| Crystal | Symmetry | System | Method | m$_e$* [m_e] |
|---|---|---|---|---|
| TiSiO$_4$ | P6$_3$mc | in the SnSiO$_4$ lattice | DFT-r2SCAN | 3.31 |